Computed values

crystal & space group & system & functional & remark & E_form [eV] \\
\hline
Al7Zn2Y3 & R-3m, rhombohedral & neutral yttrium monovacancy (20-fold site), 48-atom supercell, referenced to the pure elements & HSE06 & doubtful: it includes the strain energy of another functional's geometry & 2.6 \\
PbPdTh & F-43m, cubic & neutral thorium monovacancy, 24-atom supercell, referenced to the pure elements & optB88-vdW & doubtful & 4.2 \\
CuNi14Co & Amm2, orthorhombic & neutral copper on the nickel site (site 6 of 7), 48-atom supercell, referenced to the pure elements & PBEsol & - & 0.2 \\
NiSrTeO6 & P312, trigonal & neutral oxygen monovacancy, 27-atom supercell, referenced to the pure elements & HSE06 & - & 0.9 \\
VHfBr6 & P-31m, trigonal & neutral interstitial hafnium, 24-atom supercell, referenced to the pure elements & rev-vdW-DF2 & - & 1.7 \\
La8GeTe4S3 & R-3m, rhombohedral & neutral interstitial tellurium, 32-atom supercell, referenced to the pure elements & PET-MAD-S 1.6 (machine-learned potential) & - & 1.0 \\
La2Cu3AuAs4 & P-4m2 & neutral As-on-Cu antisite (4-fold site), 40-atom cell, from the pure elements & r²SCAN & - & 1.8 \\
Li2KF3 & I4/mmm, tetragonal & neutral fluorine monovacancy (4-fold site), 54-atom supercell, referenced to the pure elements & PBEsol & - & 6.6 \\
Al5Ba5P & P-6m2, hexagonal & neutral barium monovacancy (9-fold site), 44-atom supercell, referenced to the pure elements & HSE06 & doubtful: it includes the strain energy of another functional's geometry & 0.6 \\
Na2ScCrSe4 & P2/m & neutral Na vacancy (site 2 of 2), 32-atom cell, from the pure elements & r²SCAN & - & 2.9 \\
In8AuY2 & P4/mmm, tetragonal & neutral interstitial carbon, 33-atom supercell, referenced to the pure elements & HSE06 & doubtful: it includes the strain energy of another functional's geometry & 2.3 \\
CsCuSe4 & P212121 & neutral Ar interstitial, 48-atom cell, from the pure elements & PET-OMat-S (machine-learned potential) & - & 1.0 \\